Simulation summary

ScGaAl2O6 (space group No. 33); G0W0 with the Bethe-Salpeter equation (from r2SCAN); computed optical gap E_opt from G_0W_0 plus the Bethe-Salpeter equation: 6.13 eV; energy of the lowest-lying direct excitonic state at the G₀W₀+BSE level: 6.13 eV; computed binding energy of the exciton associated with the optical gap: 0.52 eV
TiGaSn (space group No. 1); r²SCAN; magnetic moment: 0.00 Bohr magnetons per atom
Ti2GaN (space group No. 194); r2SCAN+DMFT at 600 K with a fixed double counting, paramagnetic; computed paramagnetic-phase band gap from dynamical mean-field theory: 0.0 eV; DMFT mass enhancement: 1.16; Sommerfeld coefficient γ per formula unit from DMFT: 4.7 mJ/(mol K²); largest instantaneous local magnetic moment along one axis from DMFT: 1.53 μ_B; largest dynamically screened local magnetic moment along a single axis in the paramagnetic phase (DMFT): 0.07 μ_B
K10MgSc8GeS20 (space group P2/m); HSE; computed band gap E_g: 1.51 eV
NaMn4N4 (space group No. 87), double counting: fixed, bands: r2scan, kelvin: 600; r2SCAN+DMFT at 600 K with a fixed double counting, paramagnetic; computed paramagnetic-phase band gap from dynamical mean-field theory: 0.0 eV; largest dynamically screened local magnetic moment along a single axis in the paramagnetic phase (DMFT): 1.49 μ_B; largest instantaneous local magnetic moment along one axis from DMFT: 2.49 μ_B
MgV6S12 (space group No. 11); r²SCAN; mass per unit volume: 3.38 g/cm^3; ΔE vs. competing phases: 39 meV per atom; cohesion energy: 4.56 eV atom⁻¹; electronic density of states at the Fermi level N(E_F): 0.24 per eV per atom
ThNi2Rh3 (space group No. 191); r²SCAN; K_0: 202 GPa
GeBi2Po2Te2 (space group R-3m); r2SCAN+D4; mass per unit volume: 8.23 g/cm^3; ΔE vs. competing phases: 22 meV per atom